{"formula": "Pr6Dy9H4O15F11", "sg": "Amm2", "case": "Ca on Dy's site", "xc": "derived from HSE06, and from the study of a defect (r2SCAN, against HSE06's band edges)", "remark": "4f levels left out", "distance of the dopant's acceptor level from the nearer band edge [eV]": 1.02}
{"formula": "Al3Pd2Y", "sg": "P6/mmm, no. 191", "case": "He_i", "xc": "r²SCAN", "remark": "in a cell of 18 atoms", "binding energy of one added He atom [eV]": -1.65, "volume that one added He atom takes up [Å³]": 5.0}